Computed values

monoclinic CdAs2H6I2 (C2/m) by r²SCAN+rVV10 → net magnetization 0.00 μB per atom
ZrAu2Hg (Fm-3m), (111) surface by r2SCAN → workfunction 4.66 eV
hexagonal Sr3Sb2O3 (P6_3mc) by r2SCAN → formation energy from the elements -2.08 eV/atom
B2 HfPt by r2SCAN → computed band gap E_g 0.00 eV
melilite-type Ca2ZnSi2O7 by r2SCAN → mass per unit volume 3.42 g/cc, formation energy with respect to competing phases 8 meV/atom, energy of cohesion 5.90 eV/atom; vs experimental value: density 3.4 g/cm³ (hardystonite)
tetragonal Ti5Sn3H8 (P4/mmm) by r2SCAN → mass per unit volume 5.53 g/cc, formation energy with respect to competing phases 31 meV/atom, energy of cohesion 3.67 eV/atom, D(E_F) 0.36 per eV per atom
triclinic HgI3Cl (P1) by r²SCAN+rVV10 → computed minimum direct band gap 1.89 eV
Tl2InGaF6 (Fm-3m) by r²SCAN+rVV10 → formation energy from the elements -2.32 eV/atom
LaNiSi2 (Cmcm), (001) surface, no spin by r2SCAN → surface energy 1.35 J/m2
orthorhombic MgZr2As3 (Immm) by r2SCAN → net magnetization 0.00 μB per atom
Si: the Si(001) surface with 1 P and 2 H added, and 2 Si removed, structure 139c81 by PBEsol → ΔE vs. initial structure 0.49 eV
rhombohedral Ge9As (R3m) by r²SCAN+rVV10 → formation energy from the elements 0.07 eV/atom
BN: monolayer hexagonal BN with 1 C, 1 N and 1 H added, structure 2cfa7b by PBEsol → ΔE vs. initial structure -0.65 eV
LiLaSb2 (P4/nmm) by r²SCAN+rVV10 → mass per unit volume 6.08 g/cc, formation energy with respect to competing phases -33 meV/atom, energy of cohesion 3.91 eV/atom, D(E_F) 0.19 per eV per atom
tetragonal CdGa4Te8 (P-42m) by r2SCAN → formation energy from the elements -0.33 eV/atom
surface with HO–Si(O)(O)–O–Si–Br dimers at a strain of +1% by PBE → combined strain and steric hindrance energy 0.28 eV per dimer